* cubic Ba3O12Re2SrZr2 (space group Pn-3m): r2SCAN density 7.47 g/cm³, energy above competing phases 23 meV/atom, cohesive energy 6.38 eV/atom
* Nb3W5 (space group P4/mmm), no spin: r2SCAN density 15.00 g/cm³, cohesive energy 7.45 eV/atom, states at Fermi level 0.504 per eV per atom
* tetragonal AgAsIn2S2 (space group I-4m2): r2SCAN+rVV10 density 5.17 g/cm³, energy above competing phases 54 meV/atom, cohesive energy 3.41 eV/atom
* monoclinic P4Ru3 (space group C2/m): r2SCAN+rVV10 density 7.27 g/cm³, energy above competing phases 67 meV/atom, cohesive energy 5.50 eV/atom, states at Fermi level 0.22 per eV per atom
* tetragonal CuFe2Ge (space group I4/mmm): r2SCAN density 8.34 g/cm³, energy above competing phases 59 meV/atom, cohesive energy 4.27 eV/atom, states at Fermi level 0.37 per eV per atom
* tetragonal SrF2 (strontium fluoride) (space group P4/nmm): r2SCAN density 4.63 g/cm³, energy above competing phases 81 meV/atom, cohesive energy 5.34 eV/atom [measured: SrF2 (Fm-3m): density 4.24 g/cm³ (theoretical full density), cohesive energy 5.28 eV per atom (heats of formation)]
* orthorhombic SrTe4Y2 (space group Pnma): r2SCAN+rVV10 density 5.40 g/cm³, energy above competing phases -3 meV/atom, cohesive energy 4.74 eV/atom
* hexagonal B4Fe8Ho3Mn3 (space group P6/mmm): r2SCAN density 8.29 g/cm³, energy above competing phases 23 meV/atom, states at Fermi level 0.52 per eV per atom